According to DFT (r2SCAN), Sr2Pt4BiSb3 (P-4m2) has a ρλ along the worst axis of 44.9 ×10⁻¹⁶ Ω m². According to DFT (r2SCAN), BaCu5Si2 (Immm) has a ρλ along the worst axis of 33.6 ×10⁻¹⁶ Ω m². According to DFT (r2SCAN), AuZn6Ga12 (R-3) has a ρλ along the worst axis of 16.8 ×10⁻¹⁶ Ω m². According to DFT (r2SCAN), Ti3Mn2RuSi3 (Amm2) has a ρλ along the worst axis of 155 ×10⁻¹⁶ Ω m² and a transport spin polarization of 21 %. At the DFT (r2SCAN) level, Ba2AgAu4Ge3 (P-4m2) shows a ρλ along the worst axis of 36.8 ×10⁻¹⁶ Ω m². According to DFT (r2SCAN), CoRhAs (P4/nmm) has a ρλ along the worst axis of 31.3 ×10⁻¹⁶ Ω m². At the DFT (r2SCAN) level, Ba6NiAgAu2 (R3) shows a ρλ along the worst axis of 51.1 ×10⁻¹⁶ Ω m². At the DFT (r2SCAN) level, Y2CuGa (P21/m) shows a ρλ along the worst axis of 43.1 ×10⁻¹⁶ Ω m² and a transport spin polarization of 11 %. According to DFT (r2SCAN), YNi2Al10 (Cmcm) has a ρλ along the worst axis of 23.7 ×10⁻¹⁶ Ω m². According to DFT (r2SCAN), NiCu3Zn4 (P4/mmm) has a ρλ along the worst axis of 8.76 ×10⁻¹⁶ Ω m² and a transport spin polarization of 7 %. According to DFT (r2SCAN), HfZrSb (P4/nmm) has a ρλ along the worst axis of 32.1 ×10⁻¹⁶ Ω m². At the DFT (r2SCAN) level, Sc8Zr2In (C2/m) shows a ρλ along the worst axis of 31.4 ×10⁻¹⁶ Ω m² and a transport spin polarization of 9 %. According to r²SCAN+rVV10, Y6IrTe5 (C2/m) has a ρλ along the worst axis of 77.4 ×10⁻¹⁶ Ω m² and a transport spin polarization of -71 %. At the DFT (r2SCAN) level, Sr3IrGe3 (Cmcm) shows a ρλ along the worst axis of 132 ×10⁻¹⁶ Ω m². At the DFT (r2SCAN) level, Y2NiP2 (P63/mmc) shows a ρλ along the worst axis of 80.3 ×10⁻¹⁶ Ω m². According to DFT (r2SCAN), Cu2MnTe4 (Imma) has a ρλ along the worst axis of 18.0 ×10⁻¹⁶ Ω m² and a transport spin polarization of 30 %. According to DFT (r2SCAN), YScS (Pmmn) has a ρλ along the worst axis of 44.3 ×10⁻¹⁶ Ω m². At the DFT (r2SCAN) level, CaInGa (P-6m2) shows a ρλ along the worst axis of 176 ×10⁻¹⁶ Ω m². At the DFT (r2SCAN) level, Mg8RhAg2 (C2/m) shows a ρλ along the worst axis of 17.4 ×10⁻¹⁶ Ω m². According to DFT (r2SCAN), SrPd2AsH (Cmcm) has a ρλ along the worst axis of 36.3 ×10⁻¹⁶ Ω m². At the DFT (r2SCAN) level, YPtAl (P21/m) shows a ρλ along the worst axis of 47.3 ×10⁻¹⁶ Ω m². At the DFT (r2SCAN) level, CaHf2N3 (Immm) shows a ρλ along the worst axis of 36.7 ×10⁻¹⁶ Ω m². According to DFT (r2SCAN), Hf2InB2 (Cmmm) has a ρλ along the worst axis of 20.0 ×10⁻¹⁶ Ω m². According to DFT (r2SCAN), CaPd2Zn4 (P42/mnm) has a ρλ along the worst axis of 15.0 ×10⁻¹⁶ Ω m². According to DFT (r2SCAN), Sr2MgIrGa2 (Ibam) has a ρλ along the worst axis of 32.6 ×10⁻¹⁶ Ω m². At the DFT (r2SCAN) level, Ca3RuO6 (R-3) shows a ρλ along the worst axis of 116 ×10⁻¹⁶ Ω m² and a transport spin polarization of 100 %. At the DFT (r2SCAN) level, V (P63/mmc) shows a ρλ along the worst axis of 29.0 ×10⁻¹⁶ Ω m². According to DFT (r2SCAN), SrPdIn (C2/m) has a ρλ along the worst axis of 46.7 ×10⁻¹⁶ Ω m². At the DFT (r2SCAN) level, Mn3Si5 (P-4n2) shows a ρλ along the worst axis of 244 ×10⁻¹⁶ Ω m² and a transport spin polarization of -100 %. At the DFT (r2SCAN) level, CaYPt2 (Pmn21) shows a ρλ along the worst axis of 24.6 ×10⁻¹⁶ Ω m². At the DFT (r2SCAN) level, Y2RhAl3 (R-3m) shows a ρλ along the worst axis of 17.2 ×10⁻¹⁶ Ω m². At the DFT (r2SCAN) level, YScPt (P-62m) shows a ρλ along the worst axis of 38.1 ×10⁻¹⁶ Ω m².